DFT results

At the r2SCAN+rVV10 level, La<sub>2</sub>ScAlO<sub>6</sub> (R-3) (remark: doubtful) shows a conduction-band effective mass of 2.04 m₀.
At the HSE06+D3(BJ) level, 3R-TaSe<sub>2</sub> (R3m) (at p = 6 GPa) shows a D(E) averaged from about 0.2 eV below to about 0.2 eV above E<sub>F</sub> of 0.579 states/eV per atom and a Fermi-surface average of v<sub>F</sub> of 3.890 10⁵ m/s.
At the PBEsol level, LaYCu2S4 (P-3m1) shows a cell volume per atom of 26.8 A^3/atom.
At the HSE06 level, Mg<sub>2</sub>Zr<sub>2</sub>Li (I4/mmm) (remark: doubtful: it relaxed to a cell whose proportions differ from the given one's by over 8%) shows a bulk modulus of 58 GPa.
At the vdW-DF2 level, SrSn<sub>2</sub> (I4<sub>1</sub>/amd) shows a D(E) averaged from about 0.2 eV below to about 0.2 eV above E<sub>F</sub> of 0.555 states/eV per atom.
At the r2SCAN-L level, IrRhP<sub>2</sub>S<sub>2</sub> (P2<sub>1</sub>) shows a ΔH<sub>f</sub> of -0.79 eV atom⁻¹.
At the HSE06 level, Ag2Mg2In2TeSe5 (P1) shows a cell volume per atom of 28.7 A^3/atom.
According to r²SCAN, cubic ZrN (under +6.75% shear between [001] and [110]) has a D(E) averaged from about 0.2 eV below to about 0.2 eV above E<sub>F</sub> of 0.310 states/eV per atom, a Fermi-surface average of v<sub>F</sub> of 10.38 10⁵ m/s and a shear stress of 8.403 GPa.